rhombohedral Li2MnV3O8 (space group R3m, no. 160) by SevenNet-0 (machine-learned potential) (remark: without LO-TO splitting) -> highest-frequency Γ mode without LO–TO splitting 614 cm-1
ZrSnO4 (space group Cmmm) by rigid-ion Morse (force field) (remark: without LO-TO splitting) -> highest-frequency Γ mode without LO–TO splitting 895 cm-1
orthorhombic AgAlSeS (space group I2_12_12_1, no. 24) by DFT-PBEsol (remark: without LO-TO splitting) -> highest-frequency Γ mode without LO–TO splitting 420 cm-1
monoclinic ordered CdS0.75Se0.25 (space group Pm, no. 6) by DFT-PBEsol (remark: without LO-TO splitting) -> highest-frequency Γ mode without LO–TO splitting 290 cm-1